Calculated properties

crystal  symmetry  system  functional  V/N [Å³ per atom]
Zn2Al2N2SO  Pm  -  SevenNet-l3i5 (machine-learned potential)  13.3
ordered Ge2.5Si2.5C2  R3m  pressure: 4 GPa  PBEsol  14.2